r²SCAN run on SrAl9ZrO15(BO3) (space group P63) finished: modulus of rigidity = 128 GPa, modulus of elasticity = 320 GPa
anisotropic Eliashberg theory in r²SCAN run on TiNb2C3 (space group C2/m, No. 12) finished: superconducting transition temperature from anisotropic Eliashberg theory with the r2SCAN functional = 8.2 K
r²SCAN+rVV10 run on ordered HgSe0.8S0.2 (space group P3m1, No. 156), (11-20) surface finished: E_surf = 0.2 J m⁻²
HSE run on gamma-Sr3WO6 finished: net spin moment = 0.0 μB/atom
r²SCAN+U run on double perovskite Tb2NiMnO6 (remark: 4f moments left out) finished: net spin moment = 0.5 μB/atom
a constant relaxation time in r²SCAN with spin-orbit coupling run on K2Pd3Se4 (space group Fddd, No. 70), temperature: 600, doping: 19 finished: Seebeck coefficient at 600 K and an electron concentration of 10¹⁹ cm⁻³ in the constant relaxation time approximation = -481 μV/K, Seebeck coefficient at 600 K and a hole concentration of 10¹⁹ cm⁻³ in the constant relaxation time approximation = 512 μV/K
r²SCAN run on Ta2O5 (space group C2), (100) surface (remark: perhaps lowered by a distortion) finished: E_surf = 0.2 J m⁻²
r²SCAN run on Ce3GeTe2 (space group C2/m, No. 12) finished: V/N = 32 A^3/atom
r²SCAN run on MgRhSn2 (space group P4_2/mnm, No. 136) finished: formation enthalpy = -0.3 eV per atom
r²SCANh, of the electrons alone, at long wavelengths run on ScPaSe4 (space group R-3m, No. 166) finished: n_max − n_min = 0.115, index of refraction = 3.414
r²SCAN run on BaSr2Ga4 (space group Immm, No. 71) finished: V/N = 30 A^3/atom
HSE06+D3 run on Ga4SiSb2Te (space group I-42m) finished: theoretical electronic band gap = 1.1 eV